compound & symmetry & system & theory & remark & E_f [eV] \\
\hline
Y4Ag & I4/mmm & point defect Ag(i)^{0}, Ag-rich environment, 25 atoms per supercell & MACE-MPA-0 (machine-learned potential) & - & 0.35 \\
UBiTe & P4/nmm & point defect V(U)^{0}, supercell size: 24 atoms, reference: pure elements & DFT-r2SCAN & - & 3.30 \\
Pb2CdSnTe4 & R3m & point defect Cd(Te)^{0} (next to 3 Cd and 3 Pb), supercell size: 32 atoms, reference: pure elements & DFT-HSE06 & doubtful: it includes the strain energy of another functional's geometry & 2.21 \\
Y6GaAs2Se3 & C2/m & point defect Ga(i)^{0}, supercell size: 36 atoms, reference: pure elements & PET-OMat-S (machine-learned potential) & - & 1.71 \\
ordered GaP0.75As0.25 & P2221 & point defect V(P)^{0} (site 1 of 3), supercell size: 32 atoms, reference: pure elements & PET-OMat-S (machine-learned potential) & - & 3.06 \\
Y8AuGe5 & I-4 & point defect V(Y)^{0} (next to 1 Au and 2 Ge), supercell size: 28 atoms, reference: pure elements & MACE-MPA-0 (machine-learned potential) & - & 2.21 \\
Ca2LaCu4Si4 & Immm & neutral Cu-on-Si antisite (3-fold site), 33-atom cell, from the pure elements & DFT-PBEsol & - & 1.40 \\
InCuGa2O4 & C2/m & point defect V(Cu)^{0}, supercell size: 32 atoms, reference: pure elements & DFT-r2SCAN & - & 0.37 \\
WC-type ZrSe & P-6m2 & neutral H interstitial, 54-atom cell, Se-rich & DFT-HSE06 & doubtful: it includes the strain energy of another functional's geometry & -0.15 \\
Pd2Au2AgCu2 & C2/m & point defect V(Au)^{0}, supercell size: 28 atoms, reference: pure elements & MS0 & doubtful: it includes the strain energy of another functional's geometry & 1.55 \\
SrCu4As2 & P42/mnm & point defect V(Cu)^{0}, supercell size: 28 atoms, reference: pure elements & DFT-r2SCAN & - & 0.43 \\
ordered Mg0.25Cd0.5Zn0.25Se & P-42m & point defect V(Se)^{0}, supercell size: 32 atoms, reference: pure elements & r2SCAN+rVV10 & doubtful: it includes the strain energy of another functional's geometry & 3.21 \\
La2RhAl4Ge2 & C2/m & neutral Ge vacancy, 36-atom cell, from the pure elements & DFT-r2SCAN & - & 2.42 \\
Si5C & Cmc21 & point defect V(Si)^{0} (site 5 of 5), C-rich environment, 60 atoms per supercell & DFT (LDA) & doubtful: it includes the strain energy of another functional's geometry & 1.79 \\
VPd14Ga & P4/mmm & point defect Va(Pd)^{0} (site 5 of 5), supercell size: 32 atoms, reference: pure elements & DFT-HSE06 & doubtful: it includes the strain energy of another functional's geometry & 1.04 \\
Y2Ni2Cu3 & C2/m & neutral Cu-on-Y antisite, 28-atom cell, from the pure elements & DFT (LDA) & doubtful: it includes the strain energy of another functional's geometry & 2.24 \\